Calculated properties

Formula & Symmetry & Method & Result \\
\hline
Ag2Au2Ga3 & #12 & r²SCAN & D(E_F) with spin-orbit interaction 0.25 per eV per atom \\
ordered Sr0.5Ca0.5Zn & #26 & r²SCAN & width of the hyperbolic region 0.00 eV; mean imaginary part of the interband dielectric function from 800 to 2500 nm 32 \\